Computed values

PET-OMat-S (machine-learned potential) gives tetragonal YCuMnGe₂ [I4̄m2, #119] a lowest optical phonon at the zone centre (negative if imaginary) of 93.04 cm⁻¹.
DFT-r2SCAN gives Sr2CaMgO4 [I-4m2] an electron effective mass of 0.36 electron masses.